Calculations on an N dangling bond (backed by three Ga) with S in place of the N near the interface of Al2O3 on Al0.25Ga0.75N(0001) (1.2 Å into the Al0.25Ga0.75N from interface 2, the N face, (000-1), of Al0.25Ga0.75N against Al2O3) with HISS (remark: one site in one model; shallow levels aren't counted) yield a stable charge across the gap of Al0.25Ga0.75N of 0.00 e.